Simulation summary

Compound & Symmetry & Case & Method & Average distance from each atom to its closest neighbor [Å] & Al-site bond distance averaged over the first neighbor shell [Å] \\
\hline
Al$_{2}$NP & P3m1 & lattice fixed to that of Ga$_{2}$NP & PBE & 2.083 & 2.174 \\